Calculations on a defect pair of Be replacing Si and F replacing C in 4H-SiC (4H polytype, charge 0, spin 1/2, on the hexagonal site of Si and the quasi-cubic site of C, about C1 symmetry, nucleus: C with 4 Si at 1.88 to 1.89 Å, 4.6 Å from the atom with the most spin) with DD-PBE0 on HSE06 geometries (remark: this charge is never the stable one) yield a ¹³C isotropic hyperfine parameter a_iso of 17.5 MHz, a dipolar part of the ¹³C hyperfine interaction, (A∥ − A_iso)/2 of 1.32 MHz and a N↑ − N↓ in the atom's Voronoi cell of 0.015 electrons.
Calculations on a substitutional Au impurity in C in Fd-3m (charge +2, spin 1/2, about C3v symmetry, nucleus: C with 4 C at 1.52 to 1.54 Å, 5.46 Å from the atom with the most spin, mean of 3 alike) with PBEsol on HSE06 geometries yield a ¹³C isotropic hyperfine parameter a_iso of 8.10 MHz, a dipolar part of the ¹³C hyperfine interaction, (A∥ − A_iso)/2 of 1.40 MHz and a N↑ − N↓ in the atom's Voronoi cell of 0.010 electrons.